{"compound": "KLaIrO4", "space_group": "I4mm", "method": "SevenNet-l3i5 (machine-learned potential)", "lowest optical phonon at the zone centre (negative if imaginary) [cm⁻¹]": 59.82}
{"compound": "AuO2", "space_group": "Cmcm", "system": "+0.8% strain applied along the [100] axis", "method": "PBE+D3(BJ)", "density of states within about 0.2 eV of the Fermi level [states/eV per atom]": 0.771, "energy relative to the unstrained cell [meV/atom]": 0.889, "uniaxial stress, positive in tension [GPa]": 2.501}